With HSE06-D3(BJ)//r²SCAN+rVV10 with a ωB97M-V cluster correction, we obtain for the etch step (*O)2Si(CH3)2 + HF(g) + NH3(g) → (*O)SiF(CH3)2 + *OH + NH3(g) (HF breaking the Si-O back bond, with NH3 as the proton's relay) on amorphous SiO2 surface bearing 4.1 Si-CH3 groups per square nanometer (cleavage of the 1.64 Å bond of the Si initially coordinated by O at 1.64 and 1.65 Å and C at 1.84 and 1.85 Å, cell area 1.45 nm²) (remark: r2SCAN+rVV10 missed its lab check on barriers; may include the release of crowding strain; one patch of a glass that a learned potential made; one site of one small amorphous model) an activation energy from the adsorbed state of 0.91 eV, a ΔE‡ measured from the separated reactants of -0.21 eV and a reverse barrier from the adsorbed products of 0.78 eV.